Calculated properties

Compound, Case, experiment, Method, Calculated band-gap energy [eV]
TaRh2Al, "(110) film, approx. thickness 10 Å, In instead of the outermost Al", -, HSE, 0.00
scheelite-type lutetium orthovanadate, -, LuVO4 (I41/amd): band gap = 3.8 eV (single crystal), HISS, 5.07